Computed values

A Zn atom (bonded to 4 O; 3.40 Å from the defect) at an O vacancy holding one H (charge -1; as H on metal; the missing O was bonded to 2 In, 1 Ga and 1 Zn; nearest metals Zn at 1.6 Å, In at 2.0 Å, In at 2.7 Å, Ga at 3.3 Å and Zn at 3.4 Å) in low-density amorphous InGaZnO₄ (5.53 g/cm³) was studied in HSE06 on r2SCAN geometries (remark: such values missed their lab check; a learned potential made the glass; metals trap two of the electrons, and in HSE06 such forms are almost never as stable as charge +1; includes a lasting rearrangement of the glass), where its quadrupole coupling C_Q of ⁶⁷Zn equals 10.9 MHz.